First-principles data

According to r²SCAN+rVV10, CF2/TiC(100), clean surface (molecular adsorption, coverage 0.82 nm⁻²) has a net atoms-in-molecules (Bader) charge on the adsorbate of -0.71 e and a work function shift upon adsorption of 0.39 eV.

At the rev-vdW-DF2 level, CCHC adsorbed on O-precovered Ir(211) with 5.5 O atoms per nm² (periodic surface cell of 1.09 square nanometres) shows a net QTAIM charge on the adsorbate of -0.60 e, an adsorbate-induced work function change of -0.09 eV and a highest harmonic vibrational frequency of the adsorbate of 3070 1/cm.

At the r²SCAN+rVV10 level, O2 adsorbed on fluorinated hexagonal La2O3(0001) with 15.0 F per nm² (molecular adsorption, coverage 0.83 nm⁻²) (remark: one of several forms of this termination; the surface is metastable, as it has a lower form) shows a net atoms-in-molecules (Bader) charge on the adsorbate of 0.00 e, a vacuum level shift upon adsorption of -0.09 eV and an adsorbate spin magnetic moment from Hirshfeld partitioning (absolute value) of 1.97 Bohr magnetons.

At the rev-vdW-DF2 level, Mo(ads) on Mo3Si(110) (Si termination, O precoverage 5.9 nm⁻²) (periodic surface cell of 1.35 square nanometres) (remark: the layer rearranges into a higher form than its reference, and a lower one may exist) shows a net QTAIM charge on the adsorbate of 0.57 e, an adsorbate-induced work function change of -0.06 eV and a highest harmonic vibrational frequency of the adsorbate of 226 1/cm.

At the r²SCAN+rVV10 level, Hf(NEtMe)4 adsorbed on fluorinated β-Ga2O3(010), with 2.9 terminal F and 8.7 bridging F per nm² (coverage 0.49 per nm², intact) (remark: the surface is metastable, as it has a lower form; a bond of the surface opens) shows a net atoms-in-molecules (Bader) charge on the adsorbate of 0.58 e and a vacuum level shift upon adsorption of -1.24 eV.

At the r²SCAN+rVV10 level, hexafluorobutadiene adsorbed on bare TiN(111), ending in Ti (molecular adsorption, coverage 1.08 nm⁻²) (remark: the slab's magnetism is unchecked; the slab's magnetism is probably much exaggerated; at best metastable, as a reacted form is lower in r2SCAN+rVV10) shows a net atoms-in-molecules (Bader) charge on the adsorbate of -0.22 e, a work function shift upon adsorption of -1.06 eV and an adsorbate spin magnetic moment from Hirshfeld partitioning (absolute value) of 0.19 Bohr magnetons.

According to rev-vdW-DF2, HCOOH adsorbed on O-precovered Ru(10-15) with 8.9 O atoms per nm² (periodic surface cell of 1.35 square nanometres) (remark: the search may have missed a lower arrangement of the layer) has a net QTAIM charge on the adsorbate of 0.08 e, an adsorbate-induced work function change of -0.49 eV and a highest harmonic vibrational frequency of the adsorbate of 3008 1/cm.

At the r²SCAN+rVV10 level, SiMe2Cl2 adsorbed on bare monoclinic HfO2(-111) (molecular adsorption, coverage 0.76 nm⁻²) (remark: at best metastable, as a reacted form is lower in r2SCAN+rVV10) shows a net atoms-in-molecules (Bader) charge on the adsorbate of 0.04 e and a vacuum level shift upon adsorption of -0.92 eV.